transition-state theory on ωB97M-V//r2SCAN+rVV10 predicts that the reaction C5H7O2* + H2O → Hacac + OH* at a full inhibitor layer of acetylacetone (enol) (bound by Hacac + OH* → C5H7O2* + H2O; 3.3 per nm²) on amorphous HfO2 with 6.7 OH per nm² (1.19 nm² cell, gas at 10 Pa) (remark: r2SCAN+rVV10 missed its lab check on layers' densities and losses; a lower path may exist; one patch of a glass that a learned potential made; the loss may only thin the layer; the saddle may be that of another motion) has a log10 of the net rate per site in s⁻¹, ignoring competing reactions (150 °C) of -12.7, a log10 of the net rate per site in s⁻¹, ignoring competing reactions (250 °C) of -10.1, a log10 of the net rate per site in s⁻¹, ignoring competing reactions (350 °C) of -8.3 and a log10 of the net rate per site in s⁻¹, ignoring competing reactions (450 °C) of -7.0.
transition-state theory on optB88-vdW//r2SCAN+rVV10 gives the reaction O-[C3H9Si]* + Cu(hfac)2 → O-Cu(hfac)* + [C3H9Si]hfac (Cu(hfac)2 = bis(hexafluoroacetylacetonato)copper) at a full inhibitor layer of (dimethylamino)trimethylsilane (bound by SiMe3(NMe2) + H* → SiC3H9* + C2H7N; 0.7 per nm²) on SiOCH, modeled as methylated amorphous SiO₂ with 2.8 Si-CH₃ and 1.4 OH per nm² (A = 1.45 nm², P = 10 Pa) (remark: not checked against measurements; an unconfirmed saddle; crowded by its periodic images; one patch of a glass that a learned potential made; the slab may have a lower form; with estimated vibrations) a log10 of the net rate per site in s⁻¹, ignoring competing reactions (150 °C) of -12.5, a log10 of the net rate per site in s⁻¹, ignoring competing reactions (250 °C) of -10.2 and a log10 of the net rate per site in s⁻¹, ignoring competing reactions (350 °C) of -8.9.
transition-state theory on rev-vdW-DF2//r2SCAN+rVV10 gives the reaction MoCl5 → MoCl4* + Cl* at a full inhibitor layer of FC6H4NH2 (bound by FC6H4NH2 → C6H5NF* + ½ H2; 2.7 per nm²), less one molecule per cell, on W (110), bare (A = 1.48 nm², P = 10 Pa) (remark: not checked against measurements; the inhibitors move aside, over an unknown barrier; with estimated vibrations) a log10 of the net rate per site in s⁻¹, ignoring competing reactions (250 °C) of 4.1, a log10 of the net rate per site in s⁻¹, ignoring competing reactions (400 °C) of 4.1 and a log10 of the net rate per site in s⁻¹, ignoring competing reactions (550 °C) of 4.0.